Computed values

* ordered In0.5Ga0.5S0.25Se0.75 (space group Cm): PET-OMAD-S+D3(BJ) (machine-learned potential) bulk modulus 37 GPa
* TaNb2W3C5 (space group Cm): PET-MAD-S 1.6 (machine-learned potential) bulk modulus 273 GPa
* Ag3Cu3Sn2 (space group Pmm2): MACE-MPA-0 (machine-learned potential) bulk modulus 79 GPa
* CoPd3Ge2Si2 (space group Pm): SevenNet-0 (machine-learned potential) bulk modulus 127 GPa
* diniobium pentoxide (Nb2O5) (space group Pbam): DFT-PBE bulk modulus 22 GPa
* HfSnSi2O8 (space group Immm): DFT-PBEsol bulk modulus 249 GPa
* ordered Al0.5In0.5ScO3 (space group R3): SevenNet-l3i5 (machine-learned potential) bulk modulus 171 GPa
* Cd4HgSSe4 (space group R3m): DFT-PBEsol bulk modulus 53 GPa
* CaMgRh4O8 (space group F-43m): SevenNet-0 (machine-learned potential) bulk modulus 153 GPa
* ordered NiSi0.5Ge0.5 (space group Pmc2_1): MACE-MPA-0 (machine-learned potential) bulk modulus 148 GPa
* Ti4NiPt3Si4 (space group P-43m): DFT-PBE bulk modulus 163 GPa
* Al3InC2O2 (space group P3m1): SevenNet-0 (machine-learned potential) bulk modulus 136 GPa